Relaxed structures from a DFT study of O on C's site at the threading edge (a-type) dislocation in SiC (P63mc)

They can include metastable forms and reference structures, such as a clean host or a free molecule. Learned potentials proposed many of the starting structures, and made any amorphous part.

The defect in the perfect supercell (C239OSi240), relaxed in r2SCAN:
480
Lattice="15.3883 -15.992 0 15.3883 15.992 0 0 0 10.0766" pbc="T T T"
Si 17.061 -13.476 0.026
Si 7.692 -7.989 0.001
Si 10.773 -7.999 0
Si 6.151 -5.314 0.007
Si 9.235 -5.331 0.004
Si 12.315 -5.339 0.002
Si 15.39 -5.34 -0.001
Si 7.701 -2.664 0.011
Si 10.779 -2.669 0.005
Si 13.853 -2.67 0.001
Si 4.605 -2.615 0.018
Si 6.207 0.001 0.018
Si 9.26 0 0.009
Si 12.324 -0.001 0.003
Si 15.393 -0.001 0
Si 4.66 2.672 0.001
Si 7.718 2.668 0.007
Si 10.786 2.667 0.003
Si 13.857 2.667 0
Si 6.168 5.335 0.002
Si 9.242 5.333 0.001
Si 12.317 5.335 -0.001
Si 20.003 8.007 0.001
Si 18.465 10.683 0.003
Si 3.178 0.167 0.126
C 0.023 0.021 1.81
C 13.844 -13.332 1.877
C 16.939 -13.347 1.907
C 12.31 -10.666 1.885
C 15.392 -10.675 1.887
C 18.471 -10.674 1.885
C 7.693 -7.992 1.89
C 10.772 -7.999 1.889
C 13.852 -8.006 1.888
C 16.929 -8.007 1.887
C 20.006 -8.003 1.887
C 6.156 -5.325 1.895
C 9.236 -5.331 1.893
C 12.314 -5.337 1.89
C 15.39 -5.339 1.888
C 18.465 -5.338 1.887
C 21.541 -5.335 1.885
C 24.619 -5.332 1.882
C 4.624 -2.657 1.907
C 7.702 -2.665 1.9
C 10.778 -2.669 1.894
C 13.853 -2.67 1.89
C 16.927 -2.67 1.888
C 20.001 -2.669 1.885
C 23.076 -2.668 1.881
C 26.152 -2.667 1.876
C 6.178 -0.002 1.911
C 9.249 -0.001 1.898
C 12.32 -0.002 1.892
C 15.392 -0.002 1.889
C 18.464 -0.001 1.886
C 21.537 -0.001 1.883
C 24.61 -0.001 1.879
C 27.682 0 1.869
C 4.628 2.662 1.895
C 7.707 2.666 1.896
C 10.782 2.666 1.892
C 13.855 2.667 1.889
C 16.929 2.667 1.888
C 20.002 2.668 1.886
C 23.077 2.667 1.883
C 26.153 2.664 1.879
C 6.163 5.33 1.891
C 9.24 5.332 1.89
C 12.316 5.334 1.888
C 15.391 5.335 1.888
C 18.466 5.336 1.888
C 21.541 5.335 1.887
C 24.618 5.332 1.885
C 7.696 7.995 1.887
C 10.774 7.998 1.885
C 13.852 8.002 1.885
C 16.928 8.004 1.887
C 20.004 8.004 1.89
C 12.31 10.664 1.879
C 15.389 10.671 1.882
C 18.465 10.673 1.892
C 13.847 13.329 1.865
C 16.927 13.341 1.885
C 3.135 -0.012 1.987
Si 15.39 -14.207 2.5
Si 13.849 -11.555 2.513
Si 16.93 -11.562 2.51
Si 9.231 -8.883 2.519
Si 12.311 -8.889 2.518
Si 15.391 -8.897 2.518
Si 18.468 -8.895 2.516
Si 21.547 -8.887 2.519
Si 7.694 -6.216 2.524
Si 10.773 -6.222 2.522
Si 13.852 -6.228 2.52
Si 16.928 -6.229 2.518
Si 20.004 -6.226 2.517
Si 23.081 -6.222 2.516
Si 9.238 -3.555 2.527
Si 12.315 -3.559 2.523
Si 15.39 -3.561 2.52
Si 18.464 -3.56 2.517
Si 21.539 -3.558 2.515
Si 24.614 -3.556 2.511
Si 6.159 -3.55 2.531
Si 1.563 -0.876 2.506
Si 7.712 -0.888 2.535
Si 10.783 -0.891 2.526
Si 13.855 -0.892 2.522
Si 16.928 -0.892 2.519
Si 20 -0.891 2.516
Si 23.073 -0.891 2.513
Si 26.146 -0.892 2.508
Si 29.231 -0.885 2.472
Si 3.095 1.771 2.549
Si 6.17 1.775 2.53
Si 9.245 1.776 2.526
Si 12.318 1.776 2.522
Si 15.392 1.776 2.52
Si 18.465 1.777 2.518
Si 21.539 1.777 2.515
Si 24.614 1.776 2.511
Si 27.692 1.777 2.506
Si 4.625 4.438 2.521
Si 7.702 4.442 2.523
Si 10.778 4.443 2.521
Si 13.854 4.444 2.519
Si 16.929 4.445 2.518
Si 20.003 4.445 2.518
Si 23.079 4.444 2.516
Si 26.157 4.442 2.514
Si 9.236 7.108 2.518
Si 12.314 7.111 2.517
Si 15.39 7.113 2.518
Si 18.466 7.114 2.519
Si 21.542 7.112 2.52
Si 10.771 9.774 2.513
Si 13.851 9.779 2.513
Si 16.928 9.782 2.518
Si 20.004 9.781 2.523
Si 12.305 12.44 2.505
Si 15.39 12.448 2.509
Si 18.47 12.451 2.524
Si 4.648 -0.894 2.568
C 15.385 -14.22 4.394
C 13.848 -11.555 4.409
C 16.929 -11.552 4.409
C 9.23 -8.883 4.414
C 12.309 -8.888 4.413
C 15.388 -8.893 4.414
C 18.468 -8.891 4.412
C 21.546 -8.886 4.414
C 7.693 -6.215 4.419
C 10.772 -6.221 4.417
C 13.85 -6.226 4.415
C 16.927 -6.228 4.413
C 20.003 -6.225 4.412
C 23.081 -6.221 4.41
C 9.236 -3.554 4.422
C 12.314 -3.559 4.417
C 15.389 -3.56 4.415
C 18.464 -3.56 4.412
C 21.539 -3.558 4.409
C 24.614 -3.556 4.405
C 6.156 -3.548 4.428
C 1.534 -0.879 4.404
C 7.705 -0.888 4.428
C 10.78 -0.891 4.421
C 13.854 -0.892 4.416
C 16.927 -0.893 4.413
C 20 -0.892 4.41
C 23.073 -0.892 4.406
C 26.146 -0.892 4.399
C 29.223 -0.89 4.362
C 3.09 1.786 4.437
C 6.165 1.777 4.425
C 9.242 1.776 4.421
C 12.317 1.776 4.417
C 15.391 1.776 4.414
C 18.465 1.776 4.412
C 21.539 1.776 4.41
C 24.615 1.776 4.406
C 27.692 1.776 4.401
C 4.623 4.441 4.417
C 7.701 4.442 4.418
C 10.778 4.443 4.416
C 13.853 4.444 4.414
C 16.928 4.444 4.413
C 20.003 4.444 4.412
C 23.079 4.443 4.411
C 26.156 4.441 4.409
C 9.236 7.107 4.413
C 12.313 7.11 4.412
C 15.39 7.112 4.412
C 18.466 7.113 4.414
C 21.542 7.112 4.415
C 10.77 9.773 4.407
C 13.85 9.778 4.408
C 16.928 9.78 4.413
C 20.004 9.78 4.418
C 12.303 12.438 4.398
C 15.387 12.446 4.405
C 18.467 12.449 4.42
C 4.631 -0.886 4.463
Si 13.846 -13.33 5.027
Si 16.929 -13.324 5.022
Si 12.309 -10.665 5.034
Si 15.388 -10.67 5.038
Si 18.47 -10.667 5.036
Si 7.692 -7.993 5.04
Si 10.771 -7.998 5.038
Si 13.85 -8.003 5.038
Si 16.928 -8.005 5.037
Si 20.005 -8.002 5.036
Si 6.155 -5.325 5.046
Si 9.234 -5.331 5.043
Si 12.312 -5.336 5.04
Si 15.389 -5.338 5.038
Si 18.465 -5.337 5.036
Si 21.541 -5.335 5.034
Si 24.618 -5.333 5.031
Si 7.699 -2.664 5.05
Si 10.777 -2.668 5.044
Si 13.852 -2.67 5.04
Si 16.927 -2.67 5.037
Si 20.001 -2.67 5.035
Si 23.075 -2.668 5.031
Si 26.15 -2.668 5.025
Si 9.243 -0.001 5.047
Si 12.318 -0.002 5.042
Si 15.391 -0.002 5.038
Si 18.464 -0.002 5.036
Si 21.537 -0.002 5.033
Si 24.609 -0.002 5.027
Si 27.684 -0.002 5.01
Si 30.752 -0.011 4.986
Si 4.63 2.668 5.05
Si 7.704 2.665 5.045
Si 10.78 2.665 5.042
Si 13.854 2.666 5.039
Si 16.928 2.666 5.037
Si 20.002 2.667 5.035
Si 23.077 2.666 5.033
Si 26.154 2.665 5.029
Si 6.161 5.33 5.04
Si 9.238 5.331 5.039
Si 12.315 5.333 5.038
Si 15.391 5.334 5.037
Si 18.466 5.335 5.037
Si 21.541 5.334 5.036
Si 24.618 5.332 5.035
Si 7.695 7.994 5.036
Si 10.773 7.997 5.035
Si 13.851 8 5.035
Si 16.928 8.002 5.037
Si 20.004 8.002 5.039
Si 12.307 10.662 5.028
Si 15.388 10.668 5.032
Si 18.466 10.67 5.041
Si 13.84 13.327 5.012
Si 16.928 13.336 5.034
Si 4.618 -2.659 5.065
Si 3.076 0.011 5.051
Si 6.17 0.003 5.062
C 13.845 -13.332 6.919
C 16.92 -13.33 6.915
C 12.308 -10.665 6.922
C 15.387 -10.675 6.929
C 18.467 -10.672 6.925
C 7.691 -7.991 6.929
C 10.771 -7.998 6.927
C 13.85 -8.005 6.927
C 16.928 -8.007 6.926
C 20.004 -8.003 6.925
C 6.151 -5.32 6.936
C 9.233 -5.33 6.932
C 12.312 -5.336 6.929
C 15.389 -5.338 6.927
C 18.464 -5.338 6.925
C 21.54 -5.336 6.923
C 24.616 -5.333 6.92
C 7.696 -2.662 6.938
C 10.776 -2.667 6.932
C 13.852 -2.67 6.928
C 16.926 -2.67 6.926
C 20 -2.67 6.923
C 23.073 -2.669 6.919
C 26.147 -2.669 6.913
C 6.161 0.005 6.945
C 9.242 0 6.935
C 12.317 -0.002 6.93
C 15.391 -0.002 6.927
C 18.463 -0.002 6.924
C 21.535 -0.002 6.921
C 24.604 -0.003 6.915
C 27.67 -0.008 6.898
C 30.716 -0.027 6.853
C 4.63 2.666 6.933
C 7.705 2.665 6.935
C 10.78 2.666 6.93
C 13.855 2.666 6.928
C 16.928 2.667 6.926
C 20.002 2.667 6.924
C 23.076 2.666 6.922
C 26.152 2.665 6.918
C 6.161 5.329 6.928
C 9.239 5.331 6.928
C 12.316 5.333 6.926
C 15.391 5.335 6.926
C 18.466 5.336 6.926
C 21.541 5.335 6.925
C 24.618 5.333 6.924
C 7.695 7.994 6.924
C 10.773 7.997 6.923
C 13.852 8.001 6.923
C 16.928 8.004 6.926
C 20.004 8.004 6.928
C 12.305 10.661 6.917
C 15.388 10.67 6.921
C 18.465 10.672 6.93
C 13.831 13.324 6.903
C 16.926 13.339 6.925
C 4.606 -2.648 6.954
C 3.041 0.029 6.974
Si 1.435 0.886 7.432
Si 26.153 -4.445 7.548
Si 24.609 -1.779 7.548
Si 27.68 -1.78 7.539
Si 26.137 0.887 7.542
Si 29.193 0.882 7.527
Si 13.842 11.549 7.543
Si 15.369 14.205 7.52
Si 15.389 -12.451 7.575
Si 12.305 -12.44 7.551
Si 18.476 -12.45 7.553
Si 10.77 -9.774 7.556
Si 13.851 -9.783 7.558
Si 16.928 -9.785 7.558
Si 20.007 -9.781 7.559
Si 9.233 -7.106 7.56
Si 12.313 -7.114 7.559
Si 15.39 -7.117 7.557
Si 18.465 -7.116 7.557
Si 21.543 -7.113 7.556
Si 4.612 -4.426 7.573
Si 7.695 -4.438 7.566
Si 10.775 -4.445 7.562
Si 13.851 -4.448 7.559
Si 16.927 -4.448 7.557
Si 20.001 -4.447 7.555
Si 23.077 -4.446 7.552
Si 6.158 -1.77 7.575
Si 9.238 -1.777 7.567
Si 12.315 -1.779 7.562
Si 15.39 -1.78 7.558
Si 18.463 -1.779 7.556
Si 21.536 -1.779 7.553
Si 3.065 -1.748 7.593
Si 4.627 0.899 7.585
Si 7.707 0.89 7.574
Si 10.781 0.888 7.564
Si 13.855 0.889 7.56
Si 16.927 0.889 7.557
Si 19.999 0.889 7.554
Si 23.07 0.889 7.551
Si 6.169 3.556 7.566
Si 9.243 3.555 7.562
Si 12.318 3.556 7.559
Si 15.392 3.557 7.558
Si 18.465 3.558 7.556
Si 21.539 3.557 7.555
Si 24.615 3.556 7.552
Si 7.699 6.219 7.559
Si 10.776 6.22 7.557
Si 13.853 6.224 7.556
Si 16.929 6.226 7.557
Si 20.004 6.226 7.558
Si 23.08 6.224 7.557
Si 9.232 8.883 7.554
Si 12.31 8.886 7.552
Si 15.39 8.892 7.554
Si 18.466 8.895 7.559
Si 21.541 8.893 7.562
Si 16.927 11.562 7.557
O 0.936 0.969 9.076
C 18.5 -12.457 9.437
C 12.309 -12.441 9.444
C 20.002 -4.447 9.45
C 23.078 -4.445 9.447
C 26.154 -4.445 9.443
C 21.536 -1.778 9.447
C 24.608 -1.779 9.443
C 27.677 -1.78 9.435
C 19.997 0.891 9.449
C 23.064 0.89 9.445
C 26.117 0.89 9.436
C 29.134 0.881 9.428
C 21.539 3.559 9.449
C 24.614 3.557 9.447
C 9.234 8.885 9.448
C 12.312 8.888 9.447
C 15.391 8.898 9.449
C 13.845 11.554 9.438
C 15.371 14.226 9.418
C 15.443 -12.501 9.472
C 10.772 -9.775 9.45
C 13.861 -9.797 9.452
C 16.932 -9.79 9.451
C 20.01 -9.782 9.453
C 9.234 -7.107 9.455
C 12.316 -7.118 9.454
C 15.391 -7.119 9.452
C 18.466 -7.117 9.451
C 21.544 -7.112 9.45
C 4.61 -4.41 9.466
C 7.697 -4.439 9.46
C 10.777 -4.447 9.457
C 13.853 -4.448 9.454
C 16.927 -4.448 9.452
C 6.167 -1.77 9.468
C 9.242 -1.778 9.461
C 12.317 -1.779 9.456
C 15.39 -1.779 9.453
C 18.463 -1.779 9.45
C 3.06 -1.676 9.486
C 4.73 0.911 9.463
C 7.738 0.891 9.466
C 10.793 0.89 9.458
C 13.858 0.89 9.454
C 16.928 0.89 9.451
C 6.188 3.566 9.459
C 9.251 3.558 9.457
C 12.321 3.558 9.454
C 15.393 3.559 9.452
C 18.465 3.56 9.451
C 7.704 6.223 9.453
C 10.779 6.223 9.451
C 13.855 6.227 9.451
C 16.929 6.229 9.452
C 20.003 6.229 9.452
C 23.079 6.225 9.452
C 18.465 8.901 9.454
C 21.541 8.898 9.456
C 16.929 11.582 9.451
Si 30.627 -0.021 10.005
Si 13.852 -13.332 10.064
Si 12.312 -10.666 10.072
Si 15.407 -10.706 10.075
Si 18.469 -10.681 10.071
Si 13.856 -8.013 10.075
Si 16.929 -8.011 10.075
Si 20.006 -8.004 10.075
Si 18.465 -5.339 10.074
Si 21.54 -5.335 10.073
Si 24.617 -5.333 10.07
Si 16.927 -2.67 10.075
Si 20 -2.669 10.073
Si 23.073 -2.669 10.069
Si 26.145 -2.671 10.064
Si 18.463 -0.001 10.074
Si 21.532 0 10.071
Si 24.594 -0.001 10.066
Si 27.632 -0.004 10.061
Si 16.929 2.668 10.075
Si 20.002 2.668 10.074
Si 23.075 2.668 10.071
Si 26.151 2.666 10.066
Si 15.392 5.337 10.075
Si 18.466 5.338 10.075
Si 21.541 5.337 10.075
Si 24.618 5.334 10.073
Si 7.697 7.996 10.074
Si 10.774 7.998 10.073
Si 13.853 8.004 10.073
Si 16.929 8.007 10.075
Si 12.307 10.663 10.067
Si 15.391 10.678 10.07
Si 13.831 13.325 10.056
Si 16.932 13.371 10.075

The defect in the perfect supercell (C239OSi240, charge -2), relaxed in r2SCAN:
480
Lattice="15.3883 -15.992 0 15.3883 15.992 0 0 0 10.0766" pbc="T T T"
Si 13.889 -13.343 0
Si 12.324 -10.67 0.005
Si 15.421 -10.697 0.018
Si 18.488 -10.621 0.017
Si 7.693 -7.993 0.001
Si 10.774 -8 0.004
Si 13.857 -8.008 0.009
Si 16.927 -7.994 0.012
Si 20.014 -7.978 0.009
Si 23.084 -7.991 0.003
Si 6.144 -5.316 -0.001
Si 9.228 -5.328 0.001
Si 12.309 -5.333 0.004
Si 15.385 -5.33 0.006
Si 18.463 -5.326 0.005
Si 21.544 -5.322 0.002
Si 7.682 -2.66 0.001
Si 10.766 -2.666 0.002
Si 13.845 -2.666 0.003
Si 16.924 -2.665 0.003
Si 20.001 -2.663 0.001
Si 4.585 -2.627 0
Si 9.226 0.004 0.001
Si 12.307 0.001 0.001
Si 15.385 0.001 0.001
Si 18.464 0.002 0
Si 3.007 0.206 0.03
Si 4.638 2.694 0.004
Si 7.702 2.669 0.004
Si 10.773 2.665 0.002
Si 13.85 2.664 0
Si 16.928 2.665 0
Si 20.007 2.666 -0.001
Si 6.164 5.346 0.008
Si 9.235 5.332 0.002
Si 12.311 5.33 -0.001
Si 24.626 5.332 0
Si 20.004 7.998 -0.001
Si 17.125 -13.338 0.129
C 0.03 0.01 1.813
C 13.861 -13.331 1.886
C 12.318 -10.666 1.893
C 15.398 -10.658 1.907
C 18.473 -10.643 1.91
C 7.695 -7.994 1.889
C 10.774 -7.997 1.892
C 13.852 -7.997 1.897
C 16.93 -7.991 1.9
C 20.009 -7.985 1.897
C 6.151 -5.326 1.888
C 9.23 -5.33 1.89
C 12.309 -5.331 1.893
C 15.387 -5.33 1.895
C 18.465 -5.326 1.894
C 21.543 -5.325 1.89
C 24.619 -5.331 1.885
C 4.609 -2.658 1.887
C 7.689 -2.661 1.889
C 10.769 -2.665 1.89
C 13.848 -2.665 1.891
C 16.925 -2.664 1.891
C 20.004 -2.662 1.889
C 23.081 -2.663 1.885
C 26.156 -2.668 1.878
C 3.065 0.017 1.91
C 6.147 0.007 1.886
C 9.229 0.001 1.89
C 12.308 0 1.89
C 15.387 0 1.89
C 18.465 0.001 1.889
C 21.544 0.002 1.886
C 24.622 0.001 1.881
C 27.699 0 1.867
C 4.621 2.675 1.896
C 7.697 2.668 1.892
C 10.774 2.665 1.89
C 13.851 2.665 1.889
C 16.929 2.666 1.888
C 20.007 2.666 1.887
C 23.087 2.667 1.886
C 26.167 2.664 1.884
C 6.16 5.337 1.896
C 9.234 5.33 1.891
C 12.312 5.329 1.888
C 15.389 5.329 1.887
C 18.468 5.331 1.887
C 21.546 5.331 1.888
C 24.625 5.33 1.889
C 7.696 8 1.891
C 10.771 7.993 1.887
C 13.85 7.993 1.885
C 16.928 7.995 1.885
C 20.006 7.998 1.887
C 12.305 10.654 1.881
C 15.385 10.657 1.881
C 18.463 10.662 1.885
C 13.842 13.314 1.871
C 16.922 13.325 1.878
C 16.944 -13.271 1.989
Si 15.409 -14.2 2.506
Si 13.861 -11.554 2.525
Si 9.234 -8.883 2.519
Si 12.313 -8.887 2.523
Si 15.39 -8.883 2.529
Si 18.471 -8.872 2.533
Si 21.545 -8.879 2.524
Si 7.69 -6.218 2.52
Si 10.77 -6.221 2.522
Si 13.848 -6.222 2.526
Si 16.927 -6.218 2.527
Si 20.005 -6.214 2.526
Si 23.081 -6.219 2.52
Si 9.227 -3.551 2.519
Si 12.307 -3.554 2.52
Si 15.385 -3.553 2.522
Si 18.464 -3.551 2.521
Si 24.617 -3.554 2.513
Si 6.147 -3.547 2.516
Si 21.542 -3.55 2.518
Si 1.546 -0.894 2.504
Si 4.606 -0.884 2.513
Si 7.687 -0.886 2.518
Si 10.767 -0.889 2.522
Si 13.847 -0.89 2.522
Si 16.925 -0.889 2.521
Si 20.005 -0.888 2.519
Si 23.082 -0.888 2.516
Si 26.159 -0.893 2.507
Si 29.238 -0.896 2.475
Si 3.079 1.792 2.546
Si 6.154 1.784 2.522
Si 9.232 1.778 2.52
Si 12.31 1.777 2.52
Si 15.389 1.778 2.518
Si 18.467 1.778 2.518
Si 21.546 1.779 2.516
Si 24.626 1.778 2.513
Si 27.707 1.776 2.509
Si 4.62 4.449 2.531
Si 7.694 4.443 2.525
Si 10.772 4.44 2.521
Si 13.85 4.44 2.519
Si 16.928 4.441 2.519
Si 20.007 4.442 2.519
Si 23.086 4.442 2.518
Si 26.165 4.44 2.52
Si 9.231 7.108 2.519
Si 12.31 7.106 2.516
Si 15.388 7.107 2.515
Si 18.466 7.109 2.516
Si 21.544 7.11 2.517
Si 10.767 9.767 2.517
Si 13.847 9.768 2.514
Si 16.926 9.771 2.515
Si 20.002 9.774 2.518
Si 12.302 12.432 2.509
Si 15.386 12.435 2.506
Si 18.461 12.442 2.513
Si 16.934 -11.523 2.569
C 15.389 -14.226 4.404
C 13.855 -11.555 4.421
C 9.232 -8.887 4.415
C 12.31 -8.889 4.419
C 15.388 -8.889 4.428
C 18.466 -8.88 4.427
C 21.542 -8.883 4.419
C 7.69 -6.22 4.415
C 10.768 -6.222 4.417
C 13.847 -6.223 4.421
C 16.924 -6.22 4.422
C 20.003 -6.217 4.42
C 23.077 -6.221 4.414
C 6.148 -3.554 4.414
C 9.227 -3.555 4.415
C 12.306 -3.557 4.417
C 15.384 -3.556 4.418
C 18.462 -3.554 4.417
C 21.539 -3.554 4.413
C 24.614 -3.559 4.408
C 1.53 -0.893 4.396
C 4.616 -0.89 4.41
C 7.689 -0.889 4.413
C 10.768 -0.891 4.416
C 13.846 -0.891 4.416
C 16.925 -0.89 4.416
C 20.002 -0.889 4.414
C 23.079 -0.89 4.41
C 26.153 -0.895 4.4
C 29.226 -0.902 4.366
C 3.089 1.778 4.437
C 6.155 1.777 4.418
C 9.232 1.775 4.416
C 12.309 1.774 4.415
C 15.387 1.774 4.414
C 18.465 1.775 4.413
C 21.544 1.776 4.412
C 24.622 1.774 4.409
C 27.701 1.771 4.406
C 4.617 4.446 4.425
C 7.693 4.441 4.419
C 10.77 4.439 4.415
C 13.849 4.439 4.414
C 16.927 4.44 4.413
C 20.005 4.44 4.413
C 23.083 4.44 4.413
C 26.163 4.439 4.415
C 9.229 7.104 4.414
C 12.307 7.103 4.412
C 15.386 7.104 4.411
C 18.464 7.105 4.412
C 21.542 7.106 4.413
C 10.765 9.766 4.41
C 13.844 9.767 4.408
C 16.924 9.769 4.41
C 20.001 9.771 4.412
C 12.298 12.427 4.4
C 15.382 12.432 4.402
C 18.46 12.436 4.409
C 16.933 -11.541 4.463
Si 13.855 -13.332 5.036
Si 12.315 -10.666 5.043
Si 10.771 -8 5.041
Si 13.849 -8.002 5.048
Si 16.927 -7.997 5.05
Si 20.004 -7.993 5.047
Si 6.15 -5.33 5.039
Si 9.229 -5.332 5.04
Si 12.308 -5.334 5.043
Si 15.386 -5.333 5.044
Si 18.463 -5.331 5.044
Si 21.541 -5.33 5.04
Si 24.616 -5.335 5.035
Si 4.608 -2.664 5.04
Si 7.687 -2.665 5.039
Si 10.766 -2.668 5.04
Si 13.845 -2.668 5.041
Si 16.923 -2.667 5.041
Si 20.001 -2.666 5.039
Si 23.078 -2.667 5.035
Si 26.152 -2.672 5.028
Si 3.078 -0.003 5.025
Si 6.152 0.001 5.038
Si 9.228 -0.002 5.04
Si 12.308 -0.002 5.04
Si 15.386 -0.002 5.039
Si 18.464 -0.001 5.038
Si 21.542 -0.001 5.036
Si 24.619 -0.003 5.031
Si 27.693 -0.009 5.016
Si 30.755 -0.016 4.989
Si 7.693 2.664 5.042
Si 10.77 2.663 5.039
Si 13.848 2.662 5.039
Si 16.926 2.663 5.038
Si 20.005 2.664 5.037
Si 23.084 2.664 5.036
Si 26.163 2.661 5.034
Si 6.155 5.332 5.046
Si 9.232 5.328 5.04
Si 12.309 5.327 5.038
Si 15.388 5.328 5.037
Si 18.466 5.329 5.037
Si 21.545 5.33 5.037
Si 24.623 5.328 5.038
Si 7.692 7.995 5.041
Si 10.767 7.99 5.037
Si 13.847 7.991 5.035
Si 16.925 7.993 5.035
Si 20.003 7.995 5.037
Si 23.08 7.995 5.039
Si 12.304 10.653 5.03
Si 15.384 10.656 5.031
Si 18.463 10.661 5.035
Si 13.838 13.314 5.013
Si 16.921 13.324 5.029
Si 16.931 -13.339 5.053
Si 15.391 -10.665 5.066
Si 18.472 -10.655 5.062
Si 4.622 2.67 5.05
C 13.857 -13.334 6.928
C 12.317 -10.667 6.932
C 18.472 -10.663 6.944
C 7.694 -7.996 6.928
C 10.773 -7.999 6.931
C 13.852 -8.005 6.937
C 16.928 -7.999 6.938
C 20.005 -7.993 6.934
C 6.152 -5.329 6.928
C 9.231 -5.331 6.929
C 12.31 -5.335 6.931
C 15.387 -5.334 6.933
C 18.465 -5.331 6.932
C 21.542 -5.329 6.928
C 24.617 -5.335 6.923
C 4.605 -2.662 6.931
C 7.687 -2.663 6.928
C 10.768 -2.667 6.929
C 13.846 -2.667 6.93
C 16.924 -2.666 6.929
C 20.002 -2.665 6.927
C 23.078 -2.666 6.923
C 26.15 -2.673 6.916
C 3.076 -0.009 6.915
C 6.149 0.002 6.925
C 9.23 -0.001 6.928
C 12.309 -0.002 6.928
C 15.388 -0.002 6.928
C 18.466 -0.001 6.927
C 21.543 -0.001 6.924
C 24.618 -0.003 6.919
C 27.688 -0.014 6.905
C 30.723 -0.04 6.856
C 4.621 2.672 6.934
C 7.695 2.666 6.93
C 10.772 2.663 6.928
C 13.85 2.663 6.927
C 16.928 2.664 6.926
C 20.006 2.665 6.926
C 23.085 2.665 6.925
C 26.165 2.663 6.923
C 6.159 5.334 6.934
C 9.234 5.329 6.928
C 12.312 5.327 6.926
C 15.39 5.328 6.925
C 18.469 5.329 6.925
C 21.547 5.33 6.926
C 24.626 5.329 6.927
C 7.693 7.996 6.929
C 10.768 7.99 6.924
C 13.848 7.991 6.923
C 16.927 7.993 6.923
C 20.004 7.996 6.925
C 12.302 10.649 6.917
C 15.386 10.655 6.919
C 18.464 10.66 6.923
C 13.828 13.305 6.901
C 16.92 13.325 6.921
C 16.932 -13.373 6.971
C 15.396 -10.681 6.954
Si 1.488 0.798 7.423
Si 27.689 -1.788 7.542
Si 26.156 0.884 7.543
Si 29.219 0.874 7.522
Si 13.838 11.532 7.542
Si 15.358 14.182 7.531
Si 15.407 -12.464 7.595
Si 12.319 -12.444 7.559
Si 18.476 -12.437 7.586
Si 10.778 -9.778 7.561
Si 13.859 -9.786 7.572
Si 16.933 -9.78 7.575
Si 20.01 -9.768 7.572
Si 9.233 -7.108 7.56
Si 12.313 -7.112 7.564
Si 15.389 -7.11 7.567
Si 18.466 -7.107 7.566
Si 21.543 -7.104 7.563
Si 26.154 -4.45 7.551
Si 4.611 -4.438 7.558
Si 7.69 -4.441 7.559
Si 10.77 -4.445 7.56
Si 13.848 -4.446 7.562
Si 16.925 -4.444 7.561
Si 20.003 -4.442 7.56
Si 23.08 -4.443 7.555
Si 3.068 -1.769 7.579
Si 6.144 -1.772 7.56
Si 9.227 -1.776 7.56
Si 12.306 -1.778 7.56
Si 15.385 -1.777 7.56
Si 18.463 -1.776 7.559
Si 21.541 -1.776 7.556
Si 24.615 -1.779 7.551
Si 4.611 0.897 7.554
Si 7.689 0.889 7.559
Si 10.769 0.886 7.559
Si 13.848 0.886 7.558
Si 16.926 0.887 7.558
Si 20.004 0.888 7.556
Si 23.082 0.887 7.553
Si 6.162 3.56 7.567
Si 9.233 3.553 7.561
Si 12.311 3.552 7.558
Si 15.388 3.553 7.558
Si 18.467 3.554 7.557
Si 21.546 3.554 7.556
Si 24.627 3.553 7.556
Si 7.696 6.22 7.562
Si 10.772 6.215 7.557
Si 13.85 6.215 7.556
Si 16.929 6.217 7.555
Si 20.007 6.218 7.556
Si 23.085 6.219 7.557
Si 9.232 8.883 7.557
Si 12.305 8.876 7.554
Si 15.388 8.881 7.553
Si 18.464 8.886 7.556
Si 21.542 8.888 7.558
Si 16.923 11.546 7.552
O 1.311 0.323 9.074
C 23.08 -4.437 9.45
C 26.153 -4.448 9.445
C 24.614 -1.776 9.446
C 27.684 -1.79 9.438
C 4.616 0.924 9.436
C 23.081 0.89 9.448
C 26.158 0.887 9.439
C 29.236 0.87 9.419
C 13.85 6.216 9.45
C 16.928 6.218 9.45
C 12.304 8.872 9.448
C 15.388 8.88 9.448
C 13.83 11.515 9.437
C 16.924 11.55 9.445
C 15.329 14.131 9.431
C 12.336 -12.45 9.454
C 15.464 -12.502 9.487
C 18.537 -12.355 9.464
C 10.781 -9.778 9.456
C 13.868 -9.793 9.466
C 16.935 -9.768 9.467
C 20.024 -9.74 9.465
C 9.233 -7.107 9.455
C 12.315 -7.114 9.459
C 15.388 -7.107 9.461
C 18.466 -7.102 9.461
C 21.549 -7.093 9.457
C 4.602 -4.421 9.452
C 7.688 -4.437 9.453
C 10.769 -4.443 9.454
C 13.846 -4.442 9.456
C 16.923 -4.44 9.456
C 20.002 -4.438 9.455
C 6.143 -1.766 9.453
C 9.226 -1.775 9.454
C 12.306 -1.777 9.455
C 15.384 -1.776 9.455
C 18.462 -1.775 9.454
C 21.539 -1.774 9.451
C 3.05 -1.697 9.474
C 7.687 0.893 9.454
C 10.768 0.888 9.454
C 13.846 0.888 9.453
C 16.925 0.889 9.452
C 20.003 0.89 9.45
C 6.179 3.572 9.46
C 9.239 3.555 9.455
C 12.312 3.553 9.453
C 15.389 3.553 9.452
C 18.467 3.555 9.452
C 21.547 3.555 9.451
C 24.63 3.554 9.451
C 7.702 6.227 9.456
C 10.772 6.215 9.451
C 20.006 6.221 9.451
C 23.085 6.221 9.452
C 9.233 8.886 9.452
C 18.465 8.887 9.45
C 21.54 8.893 9.453
Si 15.295 15.876 10.008
Si 24.616 -5.33 10.073
Si 23.078 -2.663 10.074
Si 26.148 -2.672 10.067
Si 6.137 0.01 10.072
Si 21.542 0.003 10.074
Si 24.619 0.001 10.069
Si 27.687 -0.011 10.058
Si 23.087 2.666 10.074
Si 26.173 2.662 10.072
Si 15.389 5.331 10.075
Si 18.467 5.332 10.075
Si 21.546 5.333 10.075
Si 10.768 7.989 10.075
Si 13.848 7.992 10.073
Si 16.927 7.995 10.074
Si 12.298 10.644 10.069
Si 15.384 10.658 10.068
Si 18.462 10.667 10.073
Si 13.813 13.274 10.064
Si 16.924 13.332 10.066
